Simulation summary

Pb2SnCGe2 (space group I-4m2) was studied in optB88-vdW, where its average DOS within approximately ±0.2 eV of the Fermi level equals 0.324 states/eV per atom. Cu3Ru3W2 (space group Amm2) was studied in PET-OMAD-S (machine-learned potential), where its B_0 equals 262 GPa. SnCdMgSeS2 (space group Cm) was studied in mBEEF, where its calculated band-gap energy equals 0.76 eV. InNaK2F6 (space group I4/m) was studied in revPBE0, where its calculated minimum direct energy gap equals 8.470 eV. Within HSE06, GaSn2O (space group R3m) is found to have an average DOS within approximately ±0.2 eV of the Fermi level of 0.368 states/eV per atom and a mean magnitude of the group velocity on the Fermi surface of 8.495 10⁵ m/s. Within HSE06, Ga5N4Sb (space group Cm) is found to have a calculated band-gap energy of 0.00 eV. Within BEEF-vdW, Ti4C3N (space group Pm-3m) is found to have a lowest ω_opt(Γ) (< 0 if imaginary) of 281.5 cm^-1. Mg2ScWO6 (space group R3) was studied in r²SCAN, where its average DOS within approximately ±0.4 eV of the Fermi level equals 0.553 states/eV per atom.